Simulation summary

Q: What does r2SCAN meta-GGA give for Cr1 Pt9 Sn2 (P4/mmm, no. 123)?
A: The magnitude of the spin contribution to the chromium magnetic moment in the presence of SOC is 3.20 μ_B and the total spin magnetization with SOC is 3.31 μB per formula unit.

Task: estimate the r2SCAN meta-GGA result for O6 Pu2 Sm1 (P3̄m1, no. 164).
Answer: shortest Pu–O distance 2.15 angstrom and shortest Sm–O distance 2.40 angstrom

Task: estimate the r2SCAN meta-GGA result for Ba1 O4 Pb1 Sr1 (Cmcm, no. 63).
Answer: mean Ba Bader volume 24.2 Å³, mean Sr Bader volume 18.6 Å³, mean Pb Bader volume 12.8 Å³ and mean O Bader volume 15.8 Å³

Task: estimate the r2SCAN meta-GGA result for Co3Rh (P63/mmc).
Answer: optical absorption per unit volume of a small spherical particle in water between 400 and 700 nm 9.2 μm²/μm³ and optical absorption per unit volume of a small spherical particle in water between 700 and 1350 nm 3.1 μm²/μm³